Calculated properties

formula  space group  case  functional  formation energy [eV]
MnAu₅Al  P4/mmm  neutral vacancy on the manganese sublattice, 28-atom supercell, elemental reference states  SevenNet-0 (machine-learned potential)  0.22
Pd₁₄CuBi  Amm2  neutral copper antisite on the palladium site (site 2 of 7), 32-atom supercell, elemental reference states  PBEsol  -0.26